| Crystal | Space group | System | Theory | Remark | Result |
|---|---|---|---|---|---|
| α-cristobalite SiO<sub>2</sub>(101) with 4.9 Q3 silanols (single Si-OH) per nm² | - | reaction O-H* + SiMe3Cl + pyridine → O-SiMe3* + pyridine·HCl (first ligand exchange), A = 1.63 nm² per surface cell | r²SCAN+rVV10 | - | Bader charge of the reacting O atom at the transition state -1.59 e; Bader charge of the reacting H atom at the transition state 0.56 e; Bader charge of the reacting Si atom at the transition state 2.95 e; Bader charge of the reacting Cl atom at the transition state -0.78 e; Bader charge of the reacting N atom at the transition state -1.36 e |
| gas-phase dissociative electron attachment e⁻ + PHEt → PH + C2H5⁻ | - | - | r²SCAN-D4//ωB97X-D3(BJ) | not checked against measurements | thermochemical threshold energy at 0 K 3.02 eV |
| zinc-blende Ge<sub>0.5</sub>Si<sub>0.5</sub> | - | oxygen substitutional on germanium (O<sub>Ge</sub>), ordered approximant, uncharged defect, oxygen relaxed out of the substitutional site, much like a close vacancy–interstitial pair | HSE | from a small supercell, whose images affect the defect strongly | distance from O to Si (the 2 nearest Si among the neighbors of O and of its starting site) 1.69 Å; stretching force constant between O and Si (the 2 nearest Si among the neighbors of O and of its starting site) 15.8 eV/Å²; distance from O to Si (the 3rd to 4th nearest Si among the neighbors of O and of its starting site) 3.07 Å; stretching force constant between O and Si (the 3rd to 4th nearest Si among the neighbors of O and of its starting site) 0.2 eV/Å² |
| In-Ga-Zn oxide (amorphous, 4:2:3 metal atomic ratio) | - | without defects | LAK ΔSCF on r²SCAN geometries | such values missed their lab check; a learned potential made the glass | change in the mean binding-energy difference O 1s less Ga 2p (relative to crystalline β-Ga2O3, mean over 6 quenched samples) -0.29 eV; change in the mean binding-energy difference O 1s less Ga 2p (relative to crystalline β-Ga2O3, lowest of 6 quenched samples) -0.35 eV; change in the mean binding-energy difference O 1s less Ga 2p (relative to crystalline β-Ga2O3, highest of 6 quenched samples) -0.19 eV; scatter (1σ) of the change in the mean binding-energy difference O 1s less Ga 2p (over 6 quenched samples) 0.07 eV; change in the mean binding-energy difference O 1s less In 3d (relative to crystalline In2O3, mean over 6 quenched samples) 0.08 eV; change in the mean binding-energy difference O 1s less In 3d (relative to crystalline In2O3, lowest of 6 quenched samples) -0.04 eV |
| single Sb dopant replacing a host atom 3.0 Å under the Ru(10-10) surface | - | - | r²SCAN+rVV10 on rescaled rev-vdW-DF2 geometries | the same calculation in rev-vdW-DF2 missed its lab check on pure metals | substitution energy (Sb taken from gaseous SbH3 minus 3/2 H2, Ru returned to solid Ru) -0.25 eV; segregation energy (from the like site 4.6 Å deep, negative if this site is favored) 0.19 eV |
| solid Y2(C4H14NSi2)6 (C4H14NSi2 has SMILES C[SiH](C)[N-][SiH](C)C) | - | molecular crystal, space group P-1, 2 formula units per primitive cell | r²SCAN-D4//rev-vdW-DF2 | the same calculation in rev-vdW-DF2 missed its lab check on differences between like compounds; melting and decomposition are ignored; this method overstates metal-organics' vapor pressures, on average over tenfold | log10 of the vapor pressure in Pa (25 °C) -3.0; log10 of the vapor pressure in Pa (100 °C) 2.1; log10 of the vapor pressure in Pa (150 °C) 4.5; log10 of the vapor pressure in Pa (200 °C) 6.4; sublimation temperature at a vapor pressure of 1 Torr 373 K |
| 4H-SiC | P63mc | N on C's site next to a vacancy of C, 4H polytype, charge 0, spin 1/2, on the hexagonal site of C and the quasi-cubic site of C, about Cs symmetry, nucleus: Si with 4 C at 1.87 to 1.90 Å, 3.06 Å from the atom with the most spin, mean of 2 alike | HSE | rough, as it's sensitive to the k-mesh; the isotropic part lacks core polarization | isotropic ²⁹Si hyperfine coupling a -5.40 MHz; axial ²⁹Si hyperfine coupling b (A∥ = a + 2b) -2.47 MHz |
| regular Si-O bond near the interface of SiO2 on the polar faces of 4H-SiC | - | 1.7 Å into the amorphous SiO2 from interface 1, the Si face, (0001), of 4H-SiC against SiO2, total charge 0, reaction: Si-O + H2 → Si-H + H-O | RPBE + transition-state theory with a kT/h prefactor | one path at one site in one model; not checked against measurements | log10 of the zero-point-corrected forward rate per second (at 125 °C) -21.5; log10 of the zero-point-corrected forward rate per second (at 400 °C) -7.2; log10 of the zero-point-corrected reverse rate per second (at 125 °C) 1.4; log10 of the zero-point-corrected reverse rate per second (at 400 °C) 6.3 |
| Al | Fm-3m | O trapped at a vacancy, vacancies in equilibrium, under 1 bar each of H2O and H2, if no compound forms | RPBE on rescaled r²SCAN geometries | not checked against measurements; beyond the dilute limit, so only a formal value | log10 of the solubility in O atoms per host atom (100 °C) 2.6; log10 of the solubility in O atoms per host atom (400 °C) 0.9; log10 of the solubility in O atoms per host atom (800 °C) 0.3 |
| a parallel bilayer of BN midway between Ab Bc and Ab Ca stacking | - | under a vertical pressure of 8 GPa, sites lettered from the bottom, anions in capitals | HSE06-D3(BJ) on r²SCAN+rVV10 geometries | not checked against measurements; sensitive to the layer spacing, which this method didn't relax | energy (enthalpy) relative to Ab Bc stacking 13.56 meV per unit cell |
| α-Al<sub>2</sub>O<sub>3</sub> | - | nickel at an interstitial site (Ni<sub>i</sub>), most stable geometry for each charge state | DD-r²SCAN | the supercell may bias an open shell's anisotropy; not checked against measurements | lowest principal value of the elastic dipole (positive if it expands the crystal) (charge +2, Fermi level at the valence band top) 7.9 eV; middle principal value of the elastic dipole (positive if it expands the crystal) (charge +2, Fermi level at the valence band top) 7.9 eV; highest principal value of the elastic dipole (positive if it expands the crystal) (charge +2, Fermi level at the valence band top) 39.2 eV |
| bare wurtzite ZnO(10-10) | - | surface Zn atom (bonded to 3 O, and to N of the adsorbate; 0.1 Å above the adsorbate-free surface's top heavy atom; one of 2 alike) beside the adsorbed product of the step Hf(NEtMe)4 → Hf(NEtMe)3* + NEtMe*, coverage 0.75 per nm² | r²SCAN ΔSCF on r²SCAN+rVV10 geometries | its lab check passed, but had no case like this; the product may have lower forms | core-level Zn 2p3/2 binding-energy shift (relative to the substrate's own line) -0.05 eV; initial-state part of the Zn 2p3/2 shift (relative to the substrate's own line) 0.00 eV; final-state (screening) part of the Zn 2p3/2 shift (relative to the substrate's own line) -0.05 eV |
| one Sn atom on substrate-free graphene with a complex of one C vacancy and 3 N substitutionals on its rim sites | - | - | HSE06+rVV10 on r²SCAN+rVV10 geometries | not checked against measurements | barrier to pass through the sheet from where it lands 5.52 eV |
| wz-Al<sub>0.67</sub>Sc<sub>0.33</sub>N with a cation-site Gd concentration of 2.08% | - | zero stress, one Al<sub>31</sub>Sc<sub>16</sub>GdN<sub>48</sub> special quasirandom structure (SQS), single-domain | GGA-PBEsol | not checked against measurements | elastic constant C11 288 GPa; elastic constant C12 147 GPa; elastic constant C13 132 GPa; elastic constant C33 182 GPa; elastic constant C44 95 GPa |
| C2H2 adsorbed on Si-terminated IrSi(011) (axes b < a < c) | - | - | rev-vdW-DF2 | this method missed its lab check on binding energies | harmonic free energy of adsorption at 10 Pa (200 °C) -0.93 eV; harmonic free energy of adsorption at 10 Pa (300 °C) -0.66 eV; harmonic free energy of adsorption at 10 Pa (400 °C) -0.40 eV |
| Si(CH3)(N(C(CH3)(NCH(CH3)2))(CH(CH3)2)) adsorbed on Cu(111) | - | - | rev-vdW-DF2 | - | shortest bond from adsorbate Si to surface Cu 2.29 Å; shortest bond from adsorbate N to surface Cu 2.10 Å; C-Si bond length within the adsorbate 1.89 Å; Si-N bond length within the adsorbate 1.83 Å; longest N-C bond length within the adsorbate 1.49 Å; longest C-C bond length within the adsorbate 1.53 Å |
| MgO | - | missing oxygen atom (v<sub>O</sub>), most stable geometry for each charge state | HSE | not checked against measurements | isotropic principal value of the elastic dipole (positive if it expands the crystal) (charge 0) 2.3 eV |
| an isolated pair of neutral P and Re atoms | - | lowest electronic state found, positive if the Re end is positive | scalar-relativistic r²SCAN | - | dipole moment (2 Å apart) 1.27 D |
| In-Ga-Zn oxide (amorphous, 1:3:6 metal atomic ratio) | - | O atom (bonded to 1 In, 1 Ga and 1 Zn; 3.66 Å from the defect) at interstitial H (charge +1; as a hydroxyl; nearest metals Ga at 2.4 Å, In at 2.6 Å, In at 2.6 Å, Zn at 2.7 Å and Zn at 2.9 Å) | r²SCAN | not checked against measurements; a learned potential made the glass; without the cell's charged background, about 0.2 eV higher per unit of positive charge; with the core hole its sign may differ | initial-state O 1s binding-energy shift (relative to its element's mean in the defect-free film) 0.00 eV; initial-state O 1s binding-energy shift (relative to the same atom without the defect) 0.25 eV |
| the gas-phase ligand exchange SiH(CH3)3 + SiH2Cl2 → SiHCl(CH3)2 + SiH2ClCH3 | - | - | CCSD(T)//ωB97X-D3(BJ) | not checked against measurements | reaction enthalpy at 298 K -19.2 kJ/mol |
| interstitial H in amorphous In-Ga oxide (In:Ga = 3:1) | - | 180-atom sample no. 6, Fermi level at the conduction band minimum, against ½H2 | HSE06 (relaxed in HSE06) | a learned potential made the glass; not checked against measurements; includes a lasting rearrangement of the glass | formation energy at the most stable site (charge -1, as a hydroxyl beside two trapped electrons) 0.32 eV |
| sellaite (MgF<sub>2</sub>) | - | hydrogen at an interstitial site (H<sub>i</sub>) | r²SCAN with HSE06 band edges | such peaks were too low in GaN | emission peak if radiative (hole capture at charge -1) 3.64 eV |
| amorphous InGaZnO4 of low density (5.24 g/cm³) | - | metal with a share of the trapped electrons at interstitial H (charge -1; with two electrons trapped on metals) | HSE06 ΔSCF on r²SCAN geometries | not checked against measurements; a learned potential made the glass; some sites may ionize in a larger cell; some sites aren't minima in HSE06; most sites include a lasting rearrangement of the glass; most sites are probably less stable than at charge +1 | scatter (1σ) of the core-level In 3d binding-energy shift (over 35 sites where that is In) 0.44 eV |
| the Ni vacancy on Al/Ni-terminated CsCl-type NiAl(110) | - | ideal cut | r²SCAN | not checked against measurements | Vineyard attempt frequency (across [001]) 16 THz; magnitude of the saddle's imaginary frequency (across [001]) 2.5 THz |